{"compound": "Ti2MoAl(110)", "space_group": "P4/mmm, no. 123", "system": "11.4 Å thin film", "method": "DFT (r2SCAN)", "surface energy per unit area [J/m²]": 2.26}
{"compound": "Ra2AsI(11-20)", "space_group": "R-3m, no. 166", "system": "7.4 Å thin film", "method": "DFT (r2SCAN)", "surface energy per unit area [J/m²]": 0.55}
{"compound": "Ca2Pt2In(010)", "space_group": "C2/c, no. 15", "system": "5.6 Å thin film", "method": "hybrid DFT (HSE06)", "remark": "doubtful: it includes the strain energy of another functional's geometry", "surface energy per unit area [J/m²]": 0.89}
{"compound": "ScPd2Ga(11-20)", "space_group": "P6_3/mmc, no. 194", "system": "10.6 Å thin film", "method": "PET-MAD-S 1.6 (machine-learned potential)", "surface energy per unit area [J/m²]": 1.55}
{"compound": "ScPtAg", "space_group": "P4/nmm", "system": "(001) surface, 8.7 Å film", "method": "DFT (r2SCAN)", "surface energy per unit area [J/m²]": 1.47}
{"compound": "PtAg2(100)", "space_group": "P2/m, no. 10", "system": "13.9 Å thin film", "method": "DFT (r2SCAN)", "surface energy per unit area [J/m²]": 1.08}
{"compound": "PbHfO3(110)", "space_group": "C2/m, no. 12", "system": "11.2 Å thin film", "method": "r²SCAN+rVV10", "remark": "doubtful: it includes the strain energy of another functional's geometry", "surface energy per unit area [J/m²]": 0.81}
{"compound": "Zr2Ti3RuN6(010)", "space_group": "C2/m, no. 12", "system": "4.6 Å thin film", "method": "r²SCAN+D3(BJ)", "surface energy per unit area [J/m²]": 3.13}
{"compound": "LaCo2As2(101)", "space_group": "I4/mmm, no. 139", "system": "7.5 Å thin film", "method": "DFT (PBEsol)", "surface energy per unit area [J/m²]": 1.17}
{"compound": "Zr6Ru5Pd", "space_group": "Immm", "system": "(001) surface, 13.8 Å film", "method": "hybrid DFT (HSE06)", "remark": "doubtful: it includes the strain energy of another functional's geometry", "surface energy per unit area [J/m²]": 2.17}
{"compound": "MoIr5(110)", "space_group": "C2/m, no. 12", "system": "10.4 Å thin film", "method": "PET-OMAD-S (machine-learned potential)", "surface energy per unit area [J/m²]": 3.31}
{"compound": "Sc4Pt3Ga(11-20)", "space_group": "R-3m, no. 166", "system": "9.3 Å thin film", "method": "PET-OMat-S (machine-learned potential)", "surface energy per unit area [J/m²]": 1.07}
{"compound": "Cu8Ge(100)", "space_group": "I4/mmm, no. 139", "system": "7.6 Å thin film", "method": "mBEEF", "remark": "doubtful: it includes the strain energy of another functional's geometry", "surface energy per unit area [J/m²]": 1.35}
{"compound": "Zr2VCo3(10-10)", "space_group": "P6_3/mmc, no. 194", "system": "13.0 Å thin film", "method": "DFT (PBEsol)", "surface energy per unit area [J/m²]": 2.52}
{"compound": "Ir4Zn5(110)", "space_group": "I4/mmm, no. 139", "system": "5.6 Å thin film", "method": "HSEsol", "remark": "doubtful: it includes the strain energy of another functional's geometry", "surface energy per unit area [J/m²]": 2.74}
{"compound": "TaPd2Cu(100)", "space_group": "I4/mmm, no. 139", "system": "3.8 Å thin film", "method": "r²SCAN+SOC", "surface energy per unit area [J/m²]": 2.25}
{"compound": "MnCo4Ni8(100)", "space_group": "C2/m, no. 12", "system": "3.9 Å thin film", "method": "DFT (r2SCAN)", "surface energy per unit area [J/m²]": 2.67}
{"compound": "CoNbGe2(101)", "space_group": "P4/nmm, no. 129", "system": "13.5 Å thin film", "method": "HSE03", "remark": "doubtful: it includes the strain energy of another functional's geometry", "surface energy per unit area [J/m²]": 1.93}
{"compound": "Sr3PdCu(010)", "space_group": "P2_1/m, no. 11", "system": "8.3 Å thin film", "method": "SevenNet-0 (machine-learned potential)", "surface energy per unit area [J/m²]": 0.41}
{"compound": "triclinic TlSbS2(001)", "system": "11.2 Å thin film", "method": "PET-MAD-S 1.6 (machine-learned potential)", "surface energy per unit area [J/m²]": 0.16}
{"compound": "TiPd2Au4(100)", "space_group": "C2/m, no. 12", "system": "13.5 Å thin film", "method": "DFT (PBEsol)", "surface energy per unit area [J/m²]": 1.64}
{"compound": "V4Mo(0001)", "space_group": "R-3m, no. 166", "system": "8.7 Å thin film", "method": "DFT (LDA)", "remark": "doubtful: it includes the strain energy of another functional's geometry", "surface energy per unit area [J/m²]": 3.22}
{"compound": "Ti3Sn", "space_group": "Cmcm", "system": "(010) surface, 15.6 Å film", "method": "r²SCAN+D3(BJ)", "surface energy per unit area [J/m²]": 2.06}
{"compound": "IrSbAs(001)", "space_group": "P2_1/c, no. 14", "system": "5.9 Å thin film", "method": "DFT (r2SCAN)", "surface energy per unit area [J/m²]": 1.21}
{"compound": "RuRh2NiAl4(110)", "space_group": "P4mm, no. 99", "system": "6.3 Å thin film", "method": "hybrid DFT (HSE06)", "remark": "doubtful: it includes the strain energy of another functional's geometry", "surface energy per unit area [J/m²]": 2.17}
{"compound": "NbPd8", "space_group": "I4/mmm", "system": "(100) surface, 12.4 Å film", "method": "SevenNet-l3i5 (machine-learned potential)", "surface energy per unit area [J/m²]": 1.47}
{"compound": "Hf2S", "space_group": "P63/mmc", "system": "(11-20) surface, 8.4 Å film", "method": "PET-OMat-S (machine-learned potential)", "surface energy per unit area [J/m²]": 1.74}
{"compound": "ordered Hf0.75Ti0.25P(11-20)", "space_group": "P3m1, no. 156", "system": "3.6 Å thin film", "method": "SevenNet-0 (machine-learned potential)", "surface energy per unit area [J/m²]": 1.50}
{"compound": "Y3Rh2Ag(101)", "space_group": "P4/mmm, no. 123", "system": "9.7 Å thin film", "method": "DFT (PBEsol)", "surface energy per unit area [J/m²]": 1.64}
{"compound": "Ti2In2N", "space_group": "R-3m", "system": "(10-11) surface, 5.4 Å film", "method": "HISS", "remark": "doubtful: it includes the strain energy of another functional's geometry", "surface energy per unit area [J/m²]": 1.67}
{"compound": "Ni6SnTeSe(100)", "space_group": "I4mm, no. 107", "system": "3.7 Å thin film", "method": "hybrid DFT (HSE06)", "remark": "doubtful: it includes the strain energy of another functional's geometry", "surface energy per unit area [J/m²]": 1.25}
{"compound": "Ag7Cu2(100)", "space_group": "C2/m, no. 12", "system": "13.0 Å thin film", "method": "HSE12s", "remark": "doubtful: it includes the strain energy of another functional's geometry", "surface energy per unit area [J/m²]": 1.03}